- GaIn3N3As in Pm, monoclinic: rev-vdW-DF2 calculated VBM–CBM gap 0.00 eV
- CrGe2F6 in P-1, triclinic, two-dimensional (2D) nanosheet, 2L: HSE06 hybrid DFT electron effective mass 0.95 mₑ